Simulation summary

Crystal & Space group & Case & Theory & Remark & CBM effective mass [m0] \\
\hline
C$_{16}$H$_{28}$N$_2$O$_2$Hg & C2 & - & rVV10 & - & 5.25 \\
BePb3Te3S & R3m & - & TPSS & - & 0.99 \\
PbZn$_4$S$_3$Se$_2$ & R3m & - & DFT (r2SCAN) & - & 1.07 \\
H2Ca2O3 & P-3m1 & +1.6% uniaxial strain along [11-20] & hybrid DFT (HSE06) & - & 0.50 \\
SrMg$_5$P$_4$ & P$\bar{3}$m1 & - & TPSS & - & 0.44 \\
ordered Ga$_{0.125}$Al$_{0.875}$P$_{0.25}$As$_{0.75}$ & Pm & (100)-plane biaxial strain: -2% & GLLB-SC & - & 0.33 \\
C$_{30}$H$_{12}$O$_4$ & P$\bar{1}$ & 2 GPa & rVV10 & doubtful & 2.47 \\
ordered Cd$_{0.8}$Mg$_{0.2}$S & I$\bar{4}$m2 & - & TASK & - & 0.25 \\
C$_5$H$_5$ClIN & P2$_1$/m & uniaxial strain ∥ [001]: -0.75% & HSE06+D3 & doubtful & 2.83 \\
corundum-type Mg$_4$Ta$_2$O$_9$ & - & - & DFT-PBEsol & - & 1.11 \\
rhombohedral BiInNa$_2$I$_6$ & #146 & +1% equibiaxial strain in (0001), other strain components zero & DFT (r2SCAN) & doubtful: the result may have an error that comes from the set-up or the analysis & 0.88 \\
Rb$_3$CoH$_6$ & Fm$\bar{3}$m & - & HSEsol & - & 0.69 \\
InAl$_5$As$_3$P$_3$ & P3m1 & uniaxial strain ∥ [11$\bar{2}$0]: -1.5% & DFT (r2SCAN) & - & 0.33 \\
C3H6N8 & P-1 & at 1 GPa & DFT (LDA) & doubtful & 4.28 \\
AlScGe$_2$O$_7$ & C2 & - & DFT-PBEsol & - & 0.42 \\
KInCl$_3$ & R3 & - & DFT (LDA) & - & 0.53 \\